Calculated properties

With r2SCAN, we obtain for Ba4Bi3O11 [Amm2] a minimum Bi–O interatomic distance of 1.99 Å and a minimum Ba–O interatomic distance of 2.54 Å.

With r2SCAN, we obtain for Cu2CeBa2S5 [C2/m] a minimum Cu–S interatomic distance of 2.31 Å, a minimum Ce–S interatomic distance of 2.71 Å and a minimum Ba–S interatomic distance of 3.09 Å.